DFT results

Task: estimate the r²SCAN+U result for Ca3Cr2O7 in I4/mmm.
Answer: B/G 1.94, longitudinal speed of sound 8.27 km/s, transverse speed of sound 4.57 km/s, mean sound velocity v_m 5.09 km/s, Debye temperature T_D 676 K and minimum lattice thermal conductivity 1.9 W/mK